DFT results

compound & space group & case & theory & remark & result \\
\hline
Ta3Co7FeAl & P3m1, No. 156 & - & HSEsol & - & density of states within about 0.4 eV of the Fermi level 0.464 states/eV per atom; spin polarisation near the Fermi level -10.82 %; largest spin moment on one atom 3.071 μB \\
Hf4ZrTi3O4 & Cm, No. 8 & -1.6% biaxial strain in the (010) plane & DFT (r2SCAN) & - & density of states within about 0.4 eV of the Fermi level 0.298 states/eV per atom; mean in-plane stress, positive in tension -6.648 GPa \\
MnFe8Ni3 & Pmmm, No. 47 & at 5 GPa & HSE03 & - & density of states within about 0.4 eV of the Fermi level 0.323 states/eV per atom; spin polarisation near the Fermi level -23.70 %; largest spin moment on one atom 3.880 μB \\
Pt3Pd2In & Fddd, No. 70 & -3% biaxial strain in the (001) plane & DFT (r2SCAN) & - & density of states within about 0.4 eV of the Fermi level 0.791 states/eV per atom; mean in-plane stress, positive in tension -7.168 GPa \\
RuPN & P21/c, No. 14 & - & N12 & - & density of states within about 0.4 eV of the Fermi level 0.368 states/eV per atom \\
Ba6Zn2HgIn3 & Immm, No. 71 & +6.75% shear strain between [010] and [100] & DFT-PBEsol & - & density of states within about 0.4 eV of the Fermi level 0.727 states/eV per atom; energy relative to the unstrained cell 10.96 meV/atom; shear stress 1.481 GPa \\
Sr3RuFe2S9 & P-3m1, No. 164 & - & DFT (r2SCAN) & - & density of states within about 0.4 eV of the Fermi level 0.539 states/eV per atom; spin polarisation near the Fermi level -43.28 %; largest spin moment on one atom 3.371 μB \\
Nb5B6 & Cmmm, No. 65 & -2.4% biaxial strain in the (100) plane, other dimensions held & DFT-PBEsol & - & density of states within about 0.4 eV of the Fermi level 0.257 states/eV per atom; energy relative to the unstrained cell 28.62 meV/atom; mean in-plane stress, positive in tension -18.91 GPa \\
UVC2 & Pnma & - & DFT (r2SCAN) & - & density of states within about 0.4 eV of the Fermi level 0.937 states/eV per atom \\
Ni12AlAs3 & P4/mmm, No. 123 & - & DFT (LDA) & - & density of states within about 0.4 eV of the Fermi level 0.761 states/eV per atom \\
Pd3AuIn5Sn3 & Cm, No. 8 & - & HSE03 & - & density of states within about 0.4 eV of the Fermi level 0.313 states/eV per atom \\
Nb4Mn4Ni4Tl3Ga & P-43m, No. 215 & - & hybrid DFT (HSE06) & not the ground state & density of states within about 0.4 eV of the Fermi level 0.569 states/eV per atom; spin polarisation near the Fermi level -59.19 %; largest spin moment on one atom 4.109 μB \\